First-principles data

compound & space group & theory & result \\
\hline
Li3Sr2TaN4 & Pnnm & r²SCAN & electron mass (along a) 0.70 m_e; electron mass (along c) 0.71 m_e; electron mass (along b) 1.4 m_e \\
RuTlF$_{6}$ & R$\bar{3}$m & r2SCAN shifted to the HSE06 gap & refractive index at 589 nm (across c) 1.89; refractive index at 589 nm (along c) 1.96 \\
AlNi$_{3}$YB & P6/mmm & r²SCAN & mean Bader basin volume (Y) 14.5 Å³; mean Bader basin volume (Ni) 15.4 Å³; mean Bader basin volume (Al) 8.5 Å³; mean Bader basin volume (B) 8.0 Å³ \\
Al$_{2}$Rh$_{2}$Ca & P4/mbm & r²SCAN & states at the Fermi level per eV per atom of its element (Ca 3d) 0.11; states at the Fermi level per eV per atom of its element (Rh 4d) 0.27; states at the Fermi level per eV per atom of its element (Al 3p) 0.25 \\
ScBa$_{2}$O$_{3}$F & I4mm & r2SCAN shifted to the HSE06 gap & refractive index at long wavelengths 1.88; electronic permittivity 3.54; refractive index at 589 nm 1.91; birefringence at long wavelengths 0.006; birefringence at 589 nm 0.006; Abbe number 40 \\
Mn$_{3}$O$_{2}$F$_{4}$ & P2$_{1}$/c & r2SCAN+U & mean Bader charge (Mn) 1.83 e; mean Bader charge (O) -1.17 e; mean Bader charge (F) -0.79 e \\
NbBa$_{5}$N$_{4}$F$_{2}$ & Amm2 & r²SCAN & mean Bader basin volume (Ba) 27.0 Å³; mean Bader basin volume (Nb) 12.9 Å³; mean Bader basin volume (N) 19.4 Å³; mean Bader basin volume (F) 15.3 Å³ \\
La$_{3}$P$_{2}$S & P$\bar{3}$m1 & r2SCAN+rVV10 & colour CIELAB (L*) 60; colour CIELAB (a*) -4; colour CIELAB (b*) 0.00; colour CIELAB (C*) 4 \\
SnIrP & P2$_{1}$/c & r²SCAN & unscreened plasma energy of free electrons 3.16 eV; least unscreened plasma energy over polarisations 2.51 eV; lowest plasmon 18.99 eV; sunlight absorbed by an opaque piece 50 %; daylight through a 10 nm film 41 %; width of hyperbolic range 0.00 eV \\
CuBiTl$_{2}$Cl$_{6}$ & I4mm & r2SCAN+rVV10 shifted to the HSE06 gap & refractive index at 589 nm (across c) 2.49; refractive index at 589 nm (along c) 2.47 \\
PtVHf$_{2}$ & P4/mmm & r²SCAN & quadrupole coupling size (V) 4.24 MHz; highest NQR line (V) 0.909 MHz \\
ZnY$_{2}$Si$_{2}$ & C2/m & r²SCAN & mean Bader basin volume (Y) 16.5 Å³; mean Bader basin volume (Zn) 19.3 Å³; mean Bader basin volume (Si) 25.0 Å³ \\
KTl2Sb & Cmcm & r2SCAN+rVV10 & absorption of a small sphere in water (400 to 700 nm) 9.4 μm²/μm³; absorption of a small sphere in water (700 to 1350 nm) 4.6 μm²/μm³ \\
SrSeF & Immm & r²SCAN & absorption of a small sphere in water (400 to 700 nm) 4.3 μm²/μm³; absorption of a small sphere in water (700 to 1350 nm) 0.02 μm²/μm³ \\
Pt$_{5}$Co & P4/mmm & r²SCAN & absorption of a small sphere in water (400 to 700 nm) 12 μm²/μm³; absorption of a small sphere in water (700 to 1350 nm) 2.5 μm²/μm³ \\
FeNb$_{4}$P & P4/mcc & r²SCAN & site moments (Nb) -0.08 μB; site moments (Fe) 1.83 μB \\